DFT results

We ran r2SCAN meta-GGA on Zr6BCl14 in Cmce, orthorhombic and found that its m*_DOS (electrons) is 13 m_0, its effective density of states in the conduction band at 300 K is 1.2e+21 cm^-3, its separation between the lowest conduction band and the next one of the same spin is 0.00 eV, its hole effective mass mh* is 3.8 m_0, its hole DOS mass mdh is 4.6 m_0 and its effective density of states in the valence band at 300 K is 2.5e+20 cm^-3.

When Tl2NiI2Cl2 in Fmmm is calculated with r2SCAN+U+rVV10, the m*_DOS (electrons) is 13 m_0, the effective density of states in the conduction band at 300 K is 1.1e+21 cm^-3, the separation between the lowest conduction band and the next one of the same spin is 0.39 eV, the hole effective mass mh* is 0.53 m_0, the hole DOS mass mdh is 0.82 m_0 and the effective density of states in the valence band at 300 K is 1.9e+19 cm^-3.

When Nb2GdO6 in P-1, triclinic is calculated with r2SCAN meta-GGA, the m*_DOS (electrons) is 6.6 m_0, the effective density of states in the conduction band at 300 K is 4.2e+20 cm^-3, the ΔE from CBM to opposite-spin CBM is 0.12 eV, the hole effective mass mh* is 2.3 m_0 and the hole DOS mass mdh is 3.4 m_0.

When Ag2CdF6 in P-1 is calculated with r2SCAN meta-GGA, the m*_DOS (electrons) is 15 m_0, the effective density of states in the conduction band at 300 K is 1.5e+21 cm^-3, the separation between the lowest conduction band and the next one of the same spin is 0.01 eV, the hole effective mass mh* is 8.3 m_0, the hole DOS mass mdh is 11 m_0 and the effective density of states in the valence band at 300 K is 8.8e+20 cm^-3.

When CoF3 in P3_121, trigonal is calculated with r2SCAN+U, the m*_DOS (electrons) is 35 m_0, the effective density of states in the conduction band at 300 K is 5.1e+21 cm^-3, the separation between the lowest conduction band and the next one of the same spin is 0.00 eV, the hole effective mass mh* is 20 m_0, the hole DOS mass mdh is 27 m_0 and the effective density of states in the valence band at 300 K is 3.5e+21 cm^-3.

When CrMgRb2F6 in I4/mmm, tetragonal is calculated with r2SCAN+U, the m*_DOS (electrons) is 5.1 m_0, the effective density of states in the conduction band at 300 K is 2.9e+20 cm^-3, the separation between the lowest conduction band and the next one of the same spin is 2.60 eV, the ΔE from CBM to opposite-spin CBM is 1.22 eV, the hole effective mass mh* is 26 m_0 and the hole DOS mass mdh is 18 m_0.

When TcAg2Br4F2 in P-1, triclinic is calculated with r2SCAN+rVV10, the m*_DOS (electrons) is 6.4 m_0, the effective density of states in the conduction band at 300 K is 4.1e+20 cm^-3, the separation between the lowest conduction band and the next one of the same spin is 0.66 eV, the hole effective mass mh* is 2.1 m_0, the hole DOS mass mdh is 2.8 m_0 and the effective density of states in the valence band at 300 K is 1.1e+20 cm^-3.

We ran r2SCAN meta-GGA on CeLaH2S2 in P-6m2, hexagonal and found that its m*_DOS (electrons) is 0.38 m_0, its effective density of states in the conduction band at 300 K is 5.9e+18 cm^-3, its separation between the lowest conduction band and the next one of the same spin is 0.24 eV, its ΔE from CBM to opposite-spin CBM is 0.12 eV, its hole effective mass mh* is 32 m_0 and its hole DOS mass mdh is 14 m_0.